Computed values

Formula & Symmetry & Functional & Computed smallest direct gap [eV] \\
\hline
Cu$_{4}$Hg$_{2}$SnGeSe$_{8}$ & #38 & HSE & 0.401 \\